DFT results

ωB97M-V//ωB97X-D3(BJ) predicts that the gas-phase reaction Si(CH3)3(N(CH3)2) + SiCl(OSiH3)3 → SiCl(CH3)3 + Si(OSiH3)3(N(CH3)2) (second reactant: a molecular model of a chloride; surface modeled: silica) (remark: not checked against measurements) has a Gibbs free energy change for the reaction at 100 °C and 1 bar of -26.9 kJ/mol, a Gibbs free energy change for the reaction at 200 °C and 1 bar of -26.4 kJ/mol, a Gibbs free energy change for the reaction at 300 °C and 1 bar of -26.1 kJ/mol and a Gibbs free energy change for the reaction at 400 °C and 1 bar of -25.8 kJ/mol.